Calculations on Mg4TiTa3N8 (space group R-3m) with r²SCAN yield a λ at the reflectance dip of 610 nm and a reflectivity at the dip of 7 %.
With r²SCAN, we obtain for Ba5Rh2Ag (space group I4/mcm) a λ at the reflectance dip of 530 nm and a reflectivity at the dip of 49 %.
With r²SCAN, we obtain for VMnFeIr (space group #216) a λ at the reflectance dip of 550 nm and a reflectivity at the dip of 59 %.
Calculations on Y₂CuZn (space group #123) with r²SCAN yield a λ at the reflectance dip of 420 nm and a reflectivity at the dip of 38 %.
Calculations on Ti₆FeCo (space group #139) with r²SCAN yield a λ at the reflectance dip of 430 nm and a reflectivity at the dip of 51 %.
With r²SCAN, we obtain for Y₅GeS₄ (space group #87) a λ at the reflectance dip of 660 nm and a reflectivity at the dip of 14 %.
Calculations on Ba₄InNb₃O₁₂ (space group #229) with r²SCAN yield a λ at the reflectance dip of 740 nm and a reflectivity at the dip of 3 %.
With r²SCAN, we obtain for La₂ScSnC (space group #123) a λ at the reflectance dip of 450 nm and a reflectivity at the dip of 41 %.
Calculations on SrCuSb (space group #109) with r2SCAN+rVV10 yield a λ at the reflectance dip of 400 nm and a reflectivity at the dip of 35 %.
With r2SCAN+rVV10, we obtain for CaZnSb₂ (space group #139) a λ at the reflectance dip of 660 nm and a reflectivity at the dip of 28 %.
Calculations on ErB2C2 (space group P4/mbm) with r²SCAN yield a λ at the reflectance dip of 450 nm and a reflectivity at the dip of 21 %.
With r²SCAN, we obtain for Li2Si (space group R-3m) a λ at the reflectance dip of 460 nm and a reflectivity at the dip of 17 %.
Calculations on La2Ni3CuSn4 (space group P-4m2) with r²SCAN yield a λ at the reflectance dip of 400 nm and a reflectivity at the dip of 38 %.
Calculations on Ag₄Zn₂Al₃ (space group #12) with r²SCAN yield a λ at the reflectance dip of 650 nm and a reflectivity at the dip of 69 %.
Calculations on TaMnFe₄ (space group #216) with r²SCAN yield a λ at the reflectance dip of 720 nm and a reflectivity at the dip of 58 %.
Calculations on K₂PtNpO₆ (space group #139) with r²SCAN yield a λ at the reflectance dip of 690 nm and a reflectivity at the dip of 19 %.